Computed values

crystal, space group, method, remark, ΔH_f [eV per atom]
ZnCa2NAs, "P21/m, no. 11", PBEsol, -, -0.93
Ti2WS6, "P-31m, no. 162", HSE06, doubtful: it includes the strain energy of another functional's geometry, -0.95
Ag2CdSiS4, I-42m, LDA, doubtful: it includes the strain energy of another functional's geometry, -0.51
AlNiY3S7, "P63, no. 173", PET-OMat-S (machine-learned potential), -, -1.58
Nb2IrAl3, P63/mmc, PET-OMat-S (machine-learned potential), -, -0.61
PtCs4O4, "C2/m, no. 12", PBEsol, -, -1.14
MoCa2N3, "P-1, no. 2", HSE06, -, -0.91
Ti3Ir2NiSi3, P-62m, HSE06, -, -0.87
MoVSi, "P-62m, no. 189", BEEF-vdW, doubtful: it includes the strain energy of another functional's geometry, -0.41
AgAu5Sc6, "Cmmm, no. 65", r²SCAN, -, -0.79
RuLi2Br6, "P-31m, no. 162", HSE06+D3(BJ), doubtful: it includes the strain energy of another functional's geometry, -1.16
GaAlZnSiAs4, "I-4, no. 82", SevenNet-0+D3(BJ) (machine-learned potential), -, -0.26